Calculated properties

| compound | case | method | remark | isotropic ¹¹⁵In hyperfine coupling [MHz] | principal ¹¹⁵In hyperfine value (smallest in size) [MHz] | principal ¹¹⁵In hyperfine value (middle in size) [MHz] | principal ¹¹⁵In hyperfine value (largest in size) [MHz] |
|---|---|---|---|---|---|---|---|
| amorphous InGaZnO4 with a low mass density of 4.75 g cm⁻³ | In atom (neighbours O at 2.07, 2.15, 2.22, 2.22, 2.24 and 2.25 Å; nearest metal Zn at 2.99 Å; 6.53 Å from the defect) at interstitial H (charge 0; as a hydroxyl; nearest metals Ga at 2.4 Å, Zn at 2.6 Å, In at 2.7 Å, Ga at 3.2 Å and Zn at 3.2 Å) | HSE06 on r2SCAN geometries | not checked against measurements; a learned potential made the glass; it may ionize in a larger cell; this method's Ga and In couplings were 30 to 70% too small in two measured radicals; the isotropic part lacks core polarization | 98.0 | 97.0 | 98.0 | 100 |
| indium gallium oxide (amorphous, 1 In per 2 Ga) | In atom (neighbours O at 2.14, 2.15, 2.20 and 2.22 Å; H at 2.42 Å; nearest metal Ga at 3.02 Å; 2.26 Å from the defect) with the most spin in its sphere at an O vacancy holding one H (charge 0; as H on metal; the missing O was bonded to 1 In and 3 Ga; nearest metals Ga at 1.4 Å, Ga at 2.2 Å, In at 2.3 Å, Ga at 2.7 Å and Ga at 3.3 Å) | LAK on r2SCAN geometries | not checked against measurements; a learned potential made the glass; it may ionize in a larger cell; the isotropic part lacks core polarization; this form is never the stable one in HSE06 | 5632 | 5552 | 5553 | 5792 |
| a-InGaZnO (In:Ga:Zn = 3:1:1) | In atom (neighbours O at 2.08, 2.13, 2.13, 2.14 and 2.26 Å; nearest metal Zn at 3.15 Å; 5.05 Å from the defect) at an O vacancy holding one H (charge 0; as H on metal; the missing O was bonded to 2 In and 1 Zn; nearest metals In at 1.9 Å, Zn at 2.0 Å, In at 2.5 Å, Ga at 3.3 Å and In at 3.5 Å) | r²SCAN | not checked against measurements; a learned potential made the glass; it may ionize in a larger cell; this method's Ga and In couplings were 30 to 70% too small in two measured radicals; the isotropic part lacks core polarization; this form is never the stable one in HSE06 | 106 | 105 | 105 | 108 |